{"formula": "Hf2TaNb2C5", "sg": "C2/m", "case": "[100]–[010] shear strain: +1.12%", "xc": "r2SCAN meta-GGA", "DOS near EF (about ±0.2 eV) [states/eV per atom]": 0.305, "E_strain [meV per atom]": 1.099, "shear stress τ [GPa]": 2.717}
{"formula": "L12 NiAu3", "sg": "Pm-3m", "case": "+1.5% uniaxial strain parallel to [110]", "xc": "DFT (PBE)", "remark": "doubtful", "DOS near EF (about ±0.2 eV) [states/eV per atom]": 0.628, "average vF [10⁵ m/s]": 4.989}
{"formula": "Nb3Sn", "sg": "Pm-3m", "xc": "DFT (PBE)", "remark": "doubtful: the k-mesh, or the interpolation on it, may be too coarse", "DOS near EF (about ±0.2 eV) [states/eV per atom]": 1.044, "average vF [10⁵ m/s]": 2.953}
{"formula": "Pt5InPb", "sg": "P4/mmm", "xc": "DFT (PBEsol)", "DOS near EF (about ±0.2 eV) [states/eV per atom]": 0.451}
{"formula": "ordered Sr0.5Ca0.5PbS3", "sg": "I-42m", "xc": "revTPSS", "remark": "doubtful", "DOS near EF (about ±0.2 eV) [states/eV per atom]": 0.068}
{"formula": "Ti2HgC2", "sg": "P4mm", "case": "+0.75% uniaxial strain parallel to [110]", "xc": "r2SCAN meta-GGA", "DOS near EF (about ±0.2 eV) [states/eV per atom]": 0.272}
{"formula": "Zr2TiN3", "sg": "Immm", "xc": "DFT (PBEsol)", "DOS near EF (about ±0.2 eV) [states/eV per atom]": 0.391}
{"formula": "HfV2C2Si", "sg": "P3m1", "xc": "DFT (PBE)", "DOS near EF (about ±0.2 eV) [states/eV per atom]": 0.627}